First-principles data

Task: estimate the HSE06 on r2SCAN geometries result for an O atom (bonded to 3 In; to 4 In without the defect; 3.54 Å from the defect) at interstitial H (charge +1; as a hydroxyl; nearest metals In at 2.8 Å, Zn at 2.9 Å, In at 3.0 Å, Zn at 3.0 Å and In at 3.1 Å) in low-density amorphous InGaZnO4 (5.24 g/cm³) (remark: such values missed their lab check; a learned potential made the glass; includes a lasting rearrangement of the glass).
Answer: ¹⁷O QCC (C_Q) 4.69 MHz